DFT results

Task: estimate the PW6B95-D3(BJ)//ωB97X-D3(BJ) result for the product complex of the gas-phase reaction Hf(N(CH3)2)3Cp + Si(NH2)4 → Hf(NHSi(NH2)3)(N(CH3)2)2Cp + HN(CH3)2 (singlet; second reactant: a molecular model of an amino group; surface modeled: silicon nitride) (remark: not checked against measurements).
Answer: enthalpy minus the summed enthalpies of the isolated reactants, all at 298 K -60.2 kJ mol⁻¹

Q: What does ωB97M-V//ωB97X-D3(BJ) give for the reactant complex for HN(CH3)2 + cyclo[OSiH2OSiH2] → CH3N(CH3)SiH2OSiH2OH in the gas phase (singlet; second reactant: a molecular model of a siloxane ring of two Si; surface modeled: silica) (remark: not checked against measurements)?
A: The enthalpy minus the summed enthalpies of the isolated reactants, all at 298 K is -66.0 kJ mol⁻¹.

Q: What does r2SCAN-D4//ωB97X-D3(BJ) give for the initial complex formed between MoO2F2 and HCOOH in the gas phase before protolytic cleavage to MoO2(HCOO)F and HF (singlet) (remark: not checked against measurements)?
A: The enthalpy minus the summed enthalpies of the isolated reactants, all at 298 K is -67.6 kJ mol⁻¹.

Q: What does PW6B95-D3(BJ)//ωB97X-D3(BJ) give for the precursor complex in the gas-phase ligand metathesis of MoBr4 with SiH2Cl2 giving MoBr3Cl and SiH2BrCl (triplet) (remark: not checked against measurements)?
A: The enthalpy minus the summed enthalpies of the isolated reactants, all at 298 K is -12.6 kJ mol⁻¹.

Q: What does r2SCAN-D4//ωB97X-D3(BJ) give for the reactant complex of the gas-phase abstraction Ni(dmap)2 + OH → Ni(CH3N(CH3)CHCH(CH3)O)(dmap) + H2O (doublet; dmap: 1-dimethylamino-2-propoxide) (remark: not checked against measurements)?
A: The enthalpy minus the summed enthalpies of the isolated reactants, all at 298 K is -186.3 kJ mol⁻¹.

Q: What does PBE0-D3(BJ)//ωB97X-D3(BJ) give for the precursor complex in the gas-phase ligand metathesis of TaI5 with AlH3 giving TaHI4 and AlH2I (singlet) (remark: not checked against measurements)?
A: The enthalpy minus the summed enthalpies of the isolated reactants, all at 298 K is -45.3 kJ mol⁻¹.

Q: What does PBE0-D3(BJ)//ωB97X-D3(BJ) give for the reactant complex of the gas-phase abstraction Ru(C6H6)(chd) + NH2 → Ru(cyclo[CH2CHCHCHCHCH])(C6H6) + NH3 (doublet; chd: 1,3-cyclohexadiene) (remark: not checked against measurements)?
A: The enthalpy minus the summed enthalpies of the isolated reactants, all at 298 K is -10.1 kJ mol⁻¹.

Task: estimate the PW6B95-D3(BJ)//ωB97X-D3(BJ) result for the MoCl5···SiH(NH2)3 reactant complex on the gas-phase pathway to MoHCl4 + SiCl(NH2)3 (doublet; second reactant: a molecular model of a hydride on nitride; surface modeled: silicon nitride) (remark: not checked against measurements).
Answer: enthalpy minus the summed enthalpies of the isolated reactants, all at 298 K -105.6 kJ mol⁻¹

Q: What does PW6B95-D3(BJ)//ωB97X-D3(BJ) give for the reactant complex of the gas-phase protolysis Ir(MeCp)(chd) + HCOOH → Ir(HCOO)(chd) + MeCpH (singlet; MeCpH: 1-methylcyclopentadiene, chd: 1,3-cyclohexadiene) (remark: not checked against measurements)?
A: The enthalpy minus the summed enthalpies of the isolated reactants, all at 298 K is -28.6 kJ mol⁻¹.

Task: estimate the ωB97M-V//ωB97X-D3(BJ) result for an intermediate of the gas-phase protolysis Ti(N(CH3)2)3Cp + HCl → Ti(N(CH3)2)2CpCl + HN(CH3)2 (singlet, whose only reacting bonds are the old Ti-N and the new H-N, off the path) (remark: not checked against measurements).
Answer: enthalpy minus the summed enthalpies of the isolated reactants, all at 298 K -83.5 kJ mol⁻¹

Task: estimate the PW6B95-D3(BJ)//ωB97X-D3(BJ) result for an intermediate of the gas-phase ligand exchange MoCl4 + Al(N(CH3)2)3 → Mo(N(CH3)2)Cl3 + Al(N(CH3)2)2Cl (triplet, with both the old and the new bonds) (remark: not checked against measurements).
Answer: enthalpy minus the summed enthalpies of the isolated reactants, all at 298 K -204.7 kJ mol⁻¹

Task: estimate the r2SCAN-D4//ωB97X-D3(BJ) result for the post-reaction complex of the gas-phase protolysis MoOF4 + HCl → MoOClF3 + HF (singlet) (remark: not checked against measurements).
Answer: enthalpy minus the summed enthalpies of the isolated reactants, all at 298 K -9.8 kJ mol⁻¹